Benchmark for LuNiAl (P-62m)

Debye temperature. Experiment gives 247 K (calorimetric, heat capacity). Calculations give 274 K with r2SCAN.

Band gap. Measurements give 0 eV (a metal, no gap). Calculations give 0.00 eV with r2SCAN.